1. CsAgPbF6 in P312, neutral Li interstitial, 27-atom cell: HSE06 hybrid DFT maximum host-atom displacement Δr_max 2.750 Å